Computed values

- MgRuPtAl in F-43m, cubic: r2SCAN meta-GGA C_abs/V of a small sphere in water (400–700 nm) 21 μm²/μm³, C_abs/V of a small sphere in water (700–1350 nm) 8.1 μm²/μm³
- RbOsNbO6 in Cm, monoclinic: r2SCAN meta-GGA energy above the convex hull 21 meV/atom, E_coh per atom 5.60 eV per atom, density 5.61 g/cc, heat of formation with spin-orbit effects included -2.008 eV per atom
- C14 LuRu2: r2SCAN meta-GGA elastic stiffness constant C11 264 GPa, elastic stiffness constant C12 173 GPa, elastic stiffness constant C13 148 GPa, elastic stiffness constant C33 250 GPa, elastic stiffness constant C44 49.0 GPa
- Ca3Ga2Sn4 in C2/m: r2SCAN meta-GGA elastic stiffness constant C44 15.5 GPa, elastic stiffness constant C55 20.7 GPa, elastic stiffness constant C66 23.9 GPa, elastic stiffness constant C15 2.7 GPa, elastic stiffness constant C25 -5.4 GPa, elastic stiffness constant C35 -6.7 GPa
- SrPt2AlGe in P4/nmm: r2SCAN meta-GGA (remark: metallic, and in good metals electrons carry most of the heat) Pugh ratio (K/G) 4.07, longitudinal wave speed cL 3.78 km/s, transverse wave speed cT 1.63 km/s, mean sound velocity vm 1.84 km/s, Debye temperature (ΘD) 203 K, minimal lattice thermal conductivity (k_min) 0.54 W/(m·K)
- BaSrNi3 in P3m1, trigonal: r2SCAN+rVV10 real relative permittivity (n² − k²) at 633 nm -2.2, imaginary part of the dielectric function at 633 nm 10
- NiAl2Si in P-3m1: r2SCAN meta-GGA product of resistivity and electron mean free path along the least favourable axis 13.7 ×10⁻¹⁶ Ω m²
- CaMg4 in Immm, orthorhombic: r2SCAN meta-GGA elastic stiffness constant C11 48.8 GPa, elastic stiffness constant C12 19.3 GPa, elastic stiffness constant C13 15.1 GPa, elastic stiffness constant C22 67.0 GPa, elastic stiffness constant C23 17.2 GPa, elastic stiffness constant C33 75.0 GPa
- beta-silver(I) carbonate: r2SCAN meta-GGA energy separation ΔE to the next valence band 0.31 eV
- Y2SnF8 in C2/m: r2SCAN meta-GGA bulk modulus B 78 GPa
- Ca2ZnZrS5 in Cmc21, orthorhombic: r2SCAN meta-GGA electron effective mass me* along the a direction 0.24 m_0, conduction-band effective mass along c 1.5 m_0, b-axis electron effective mass 9.9 m_0
- Zr2Pd4Au3 in C2/m: r2SCAN meta-GGA reflectance at 450 nm 49 %, reflectance at 550 nm 52 %, reflectance at 633 nm 50 %, reflectance at 650 nm 50 %